DFT results

At the RPBE on r²SCAN geometries level, Pt solute in zirconium boride (ZrB2) [P6/mmm] (rich limits set by the pure elements or spontaneous vacancies, ignoring other compounds) (remark: the same calculation in r2SCAN missed its lab check; may not be converged with the cell's size; this route is in doubt) shows an equilibrium Ea for Zr-vacancy-assisted diffusion from the ground-state site, Zr-rich of 12.13 eV and an equilibrium Ea for Zr-vacancy-assisted diffusion from the ground-state site, B-rich of 5.94 eV.
According to DFT (r2SCAN), Sc solute in zirconium disilicide (ZrSi2) [Cmcm] (rich limits set by the pure elements or spontaneous vacancies, ignoring other compounds) (remark: this method missed its lab check) has an equilibrium Ea for Zr-vacancy-assisted diffusion from the ground-state site, Zr-rich of 8.26 eV and an equilibrium Ea for Zr-vacancy-assisted diffusion from the ground-state site, Si-rich of 6.68 eV.
According to DFT (r2SCAN), Si solute in zirconium(IV) carbide (ZrC) [Fm-3m] (rich limits set by the pure elements or spontaneous vacancies, ignoring other compounds) (remark: this method missed its lab check; this route is in doubt) has an equilibrium Ea for Zr-vacancy-assisted diffusion from the ground-state site, Zr-rich of 12.33 eV and an equilibrium Ea for Zr-vacancy-assisted diffusion from the ground-state site, C-rich of 8.90 eV.